## RbLi3Cd4F12 (Im-3)
r2SCAN results
nearest neighbours (Li–F): 1.97 Å
nearest neighbours (Cd–F): 2.23 Å
nearest neighbours (Rb–F): 2.96 Å

## hexagonal Zr6RhGe2 (No. 189)
r2SCAN results
nearest neighbours (Zr–Rh): 2.66 Å
nearest neighbours (Zr–Ge): 2.88 Å

## Ti5NbFe6 (Immm)
r2SCAN results
nearest neighbours (Ti–Fe): 2.59 Å
nearest neighbours (Nb–Fe): 2.61 Å

## Y2V2Si2C (C2/m)
r2SCAN results
nearest neighbours (V–C): 1.96 Å
nearest neighbours (V–Si): 2.49 Å
nearest neighbours (Y–C): 2.57 Å